{"compound": "Cu3Au-type Pt3In", "method": "DFT-PBE", "energy of formation [eV/atom]": -0.4}
{"compound": "Mo2SiP", "space_group": "#187", "method": "PET-MAD-S 1.6 (machine-learned potential)", "energy of formation [eV/atom]": -0.5}
{"compound": "Pd2AuSbSn", "space_group": "#156", "method": "PET-MAD-S 1.6 (machine-learned potential)", "energy of formation [eV/atom]": -0.3}
{"compound": "ordered CsI0.25Br0.75", "space_group": "#229", "method": "DFT-PBE", "energy of formation [eV/atom]": -2.1}
{"compound": "CaGaSiH", "space_group": "#156", "method": "DFT-PBEsol", "energy of formation [eV/atom]": -0.4}
{"compound": "CuAu-ordered Ga0.5Al0.5N", "space_group": "#115", "method": "PET-OMAD-S (machine-learned potential)", "energy of formation [eV/atom]": -1.0}
{"compound": "InBP2", "space_group": "P3m1", "method": "DFT-PBE", "energy of formation [eV/atom]": 0.2}
{"compound": "NbTa2C3", "space_group": "#164", "method": "PET-OMat-S (machine-learned potential)", "energy of formation [eV/atom]": -0.6}
{"compound": "TiTaGe2", "space_group": "#47", "method": "PET-OMat-S (machine-learned potential)", "energy of formation [eV/atom]": -0.2}
{"compound": "Pb2MgSe2Te", "space_group": "#139", "method": "SCAN", "remark": "doubtful: it includes the strain energy of another functional's geometry", "energy of formation [eV/atom]": -0.7}
{"compound": "MgGeN2", "space_group": "#122", "method": "PET-OMAD-S (machine-learned potential)", "energy of formation [eV/atom]": -0.7}
{"compound": "ZnCS3", "space_group": "#167", "method": "PBE+D3(BJ)", "remark": "doubtful: it includes the strain energy of another functional's geometry", "energy of formation [eV/atom]": -0.1}
{"compound": "Mo2NP", "space_group": "#187", "method": "DFT-r2SCAN", "energy of formation [eV/atom]": -0.4}
{"compound": "CdZrO3", "space_group": "#148", "method": "DFT-PBEsol", "energy of formation [eV/atom]": -2.5}
{"compound": "TaAlRu2", "space_group": "#123", "method": "DFT-PBEsol", "energy of formation [eV/atom]": -0.7}
{"compound": "CdIrSi3", "space_group": "#107", "method": "DFT-PBE", "energy of formation [eV/atom]": -0.1}